Calculated properties

TiPd12Sn3 (P4/mmm); vdW-DF-cx; density of states within about 0.4 eV of the Fermi level 0.339 states/eV per atom
La3Ag2Zn (P4/mmm), (110) surface, 5.3 Å film; r2SCAN+SOC; density of states within about 0.2 eV of the Fermi level 1.387 states/eV per atom
monoclinic S3 Te1 W2 (P2/m, No. 10); TASK; mean electron effective mass 0.56 electron masses
USn3 (Pm-3m), (111) surface, 7.9 Å film; r2SCAN meta-GGA (remark: not the ground state; doubtful); work function 3.9 eV
cubic F6 Fe1 Fr3(110) slab (Fm-3m, No. 225), 10.1 Å film; r2SCAN meta-GGA; ionization potential 5.5 eV
orthorhombic O4 Pt1 Se1 (Cmcm, No. 63); DFT (PBEsol); volume 12 Å³ per atom
trigonal Al1 Ni4 Zn1 Zr2(10-10) slab (P-3m1, No. 164), 14.1 Å film; DFT-LDA; work function 4.1 eV
hexagonal Fe3 Ge2 Zr1 (P6_3/mmc, No. 194), Ru-for-Fe substitution (14-fold site), 1 in 18; DFT (PBEsol); substitution energy 1.0 eV